Y3Mg3IrCuAl (space group P-6), 193Ir Mössbauer spectrum | r²SCAN | isomer shift against Ir metal (Ir) 2.24 mm/s
rhombohedral Ba₂YTaS₆ (space group R3̄m) | r2SCAN+rVV10 | hole mass (in the ab plane) 0.66 m_e | hole mass (along c) 3.6 m_e
triclinic Sr₆Nb₂O₁₁ (space group P1) | r²SCAN | energy above hull 0.0 meV/atom | cohesive energy 6.03 eV/atom | density 5.03 g/cm³
Ba8As4Br3Cl (space group R-3m) | r2SCAN+rVV10 | field gradient Vzz (Br) -3.00 ×10²¹ V/m² | field gradient's asymmetry (Br) 0.10 | quadrupole coupling size (Br) 22.4 MHz | highest NQR line (Br) 11.2 MHz | field gradient Vzz (Cl) -1.09 ×10²¹ V/m² | field gradient's asymmetry (Cl) 0.00